{"formula": "pristine NiSi(010) in the Pnma setting with b as the smallest lattice parameter", "case": "surface Si atom (bonded to 4 Ni and Si, and to F of the adsorbate; 0.1 Å above the adsorbate-free surface's top heavy atom) beside reacted CF3 (split into CF2 (on Si) and F (on Si)), coverage = 0.89/nm2", "xc": "r²SCAN ΔSCF on r²SCAN+rVV10 geometries", "remark": "its lab check passed, but had no case like this; the thin slab distorts; the surface is metastable, as it has a lower form; other products may be lower", "Si 2p3/2 binding energy (referenced to the Fermi level, calibrated to one measured line) [eV]": 99.97, "Si 2p3/2 core-level shift with respect to the substrate line [eV]": 0.40, "Si 2p3/2 XPS shift due to initial-state effects, measured from the substrate's own peak [eV]": 0.13, "final-state term of ΔEB(Si 2p3/2) relative to the substrate peak [eV]": 0.27}
{"formula": "hydroxyl-covered (0001) face of alpha-Al2O3 bearing 15.3 bridged OH groups per square nanometre", "case": "Si atom (in Cl5Si2; bonded to 2 Cl and Si, and to 3 O of the surface) of the adsorbed product of the step O-H* + Si2Cl6 → O-Si(SiCl3)Cl2* + HCl (SiCl3 = trichlorosilyl), coverage = 0.73/nm2", "xc": "PBEsol ΔSCF on r²SCAN+rVV10 geometries", "remark": "its lab check passed, but had no case like this; the product may have lower forms", "binding energy Eb of the silicon 2p3/2 level with respect to the vacuum level of the surface without adsorbates (calibrated to one measured line) [eV]": 106.16}
{"formula": "hydroxylated α-cristobalite SiO2(101) (single silanols, 4.9 OH/nm²)", "case": "surface Si atom (bonded to 3 O, and to O of the adsorbate; 1.9 Å below the adsorbate-free surface's top heavy atom) beside reacted MeCHO (turned into C2H5O2 (with OH from the slab, on Si)), coverage = 0.61/nm2", "xc": "HSE06 ΔSCF on r²SCAN+rVV10 geometries", "remark": "its lab check passed, but had no case like this; other products may be lower", "binding energy Eb of the silicon 2p3/2 level with respect to the vacuum level of the surface without adsorbates (calibrated to one measured line) [eV]": 108.53, "Si 2p3/2 core-level shift with respect to the substrate line [eV]": -0.16}
{"formula": "uncovered (110) face of molybdenum", "case": "Si atom (bonded to 4 Cl) of intact adsorbed SiCl4, coverage = 0.89/nm2", "xc": "PBEsol ΔSCF on r²SCAN+rVV10 geometries", "remark": "its lab check passed, but had no case like this; at best metastable, as a reacted form is lower", "Si 2p3/2 binding energy (referenced to the Fermi level, calibrated to one measured line) [eV]": 102.98}
{"formula": "CoSi2(111) without adsorbates, its outer trilayer consisting of one Co plane between two Si planes", "case": "surface Si atom (bonded to 3 Co and 2 Si, and to C of the adsorbate; level with the adsorbate-free surface's top heavy atom) beside intact adsorbed W(CO)6, coverage = 0.91/nm2", "xc": "r²SCAN ΔSCF on r²SCAN+rVV10 geometries", "remark": "its lab check passed, but had no case like this; partly dissociated, with a bond stretched by over 18%; at best metastable, as a reacted form is lower", "Si 2p3/2 binding energy (referenced to the Fermi level, calibrated to one measured line) [eV]": 99.08, "Si 2p3/2 core-level shift with respect to the substrate line [eV]": -0.31, "Si 2p3/2 XPS shift due to initial-state effects, measured from the substrate's own peak [eV]": -0.23, "final-state term of ΔEB(Si 2p3/2) relative to the substrate peak [eV]": -0.08}
{"formula": "bare Si(100), with buckled dimers (p(2×2))", "case": "surface Si atom (bonded to 3 Si, and to Si of the adsorbate; 0.2 Å below the adsorbate-free surface's top heavy atom) beside reacted SiMe3F (split into C3H9Si (on Si) and F (on Si)), coverage 0.85 per nm²", "xc": "PBEsol ΔSCF on r²SCAN+rVV10 geometries", "remark": "its lab check passed, but had no case like this; other products may be lower", "binding energy Eb of the silicon 2p3/2 level with respect to the vacuum level of the surface without adsorbates (calibrated to one measured line) [eV]": 104.25, "Si 2p3/2 core-level shift with respect to the substrate line [eV]": -0.09}
{"formula": "amorphous Si3N4 with NH2 and NH surface densities of 4.3 and 4.3 nm⁻², respectively", "case": "surface Si atom (bonded to 3 N, and to F of the adsorbate; 1.3 Å below the adsorbate-free surface's top heavy atom) beside reacted MoF6 (split into F5Mo (on N) and F (on Si)), coverage = 0.86/nm2", "xc": "PBEsol ΔSCF on r²SCAN+rVV10 geometries", "remark": "its lab check passed, but had no case like this; one small patch, and a learned potential made the glass; the surface is metastable, as it has a lower form; other products may be lower", "binding energy Eb of the silicon 2p3/2 level with respect to the vacuum level of the surface without adsorbates (calibrated to one measured line) [eV]": 106.01, "Si 2p3/2 core-level shift with respect to the substrate line [eV]": 0.90}
{"formula": "TiN(111), with a full layer of O in the places of the next N, and H on one O in three", "case": "Si atom (in C7H18NSi, which has no bond to the surface; bonded to N and 3 C) of reacted trimethyl(pyrrolidino)silane (turned into C7H18NSi (with H from the slab, with no bond to the surface)), coverage 1.08 per nm²", "xc": "RPBE ΔSCF on r²SCAN+rVV10 geometries", "remark": "its lab check passed, but had no case like this; an idealized termination; other products may be lower; the hole is probably overscreened in this small cell; a charge-transfer final state, so the main line may lie higher", "Si 2p3/2 binding energy (referenced to the Fermi level, calibrated to one measured line) [eV]": 102.77}